With r2SCAN+D4, we obtain for SbBO3 [R3c] an E_form of -1.94 eV per atom. Calculations on RaIn2Po4 [I422] (temperature: 300) with r2SCAN yield a LTC in the direction of easiest heat flow at 300 K from the phonon Boltzmann equation at the r2SCAN level of 1.20 W/(m·K), a mean κ_lat at 300 K with no phonon–isotope scattering (r2SCAN phonon BTE) of 0.73 W/(m·K), a fractional four-phonon contribution to the inverse lifetime of heat-carrying phonons at 300 K from Boltzmann transport theory at the r2SCAN level of 13 %, a Λ_50 at 300 K (phonon BTE, r2SCAN) of 9.7 nm, a lattice thermal conductivity along the a axis at 300 K from the Boltzmann transport equation with r2SCAN of 0.49 W/(m·K) and a b-axis lattice thermal conductivity at 300 K from the Boltzmann transport equation with r2SCAN of 0.49 W/(m·K). With PBE, we obtain for HfVAl [Cmcm] a total magnetic moment per atom of 0.00 μ_B/atom. With PBE, we obtain for Ti2BS [P-3m1] a ρ of 4.24 g/cc, an energy relative to competing phases of 305 meV/atom, a cohesive energy E_c of 5.85 eV per atom and a total density of states (TDOS) at E_F of 0.68 per eV per atom.